First-principles data

compound & case & theory & remark & formation energy (against CH4(g) and H2(g)) [eV] \\
\hline
C$_6$H$_6$-precovered Mo(110) (1.7 C$_6$H$_6$ per nm²) with adsorbed CH$_2$ & surface cell area 1.75 nm² & r2SCAN+rVV10//rev-vdW-DF2 & the same calculation in rev-vdW-DF2 missed its lab check on clean surfaces & 0.16 \\